r²SCAN predicts that Co2CuPtRu2Si6 in Pm has a mean Ru-site bond distance (CN = 8) of 2.491 Å.